r²SCAN predicts that the (01-15) surface of ScTi2Mo2Tc2 in R-3m has an electron work function of 3.59 eV. r2SCAN+rVV10 gives Tl₃Si₂₆ in P3̄m1 an average volume per atom of 21.2 Å3/atom.